Calculated properties

formula, system, theory, remark, energetically favoured charge state throughout the energy gap of In₂O₃ in the bixbyite structure [e]
O vacancy with one extra F atom near the interface between (001)-oriented bixbyite In₂O₃ and an amorphous Al₂O₃ overlayer, 1.2 Å into the amorphous Al2O3 from interface 1, HSE06 hybrid DFT, one site in one model; shallow levels aren't counted, 1